Formula & Space group & Method & Sunlight absorbed by an opaque piece [%] & Daylight through a 10 nm film [%] & Width of hyperbolic range [eV] & Mean interband ε2 from 800 to 2500 nm \\
\hline
lanthanum phosphide & P6$_{3}$/mmc & r2SCAN+rVV10 & 66 & 48 & 0.00 & 7.6 \\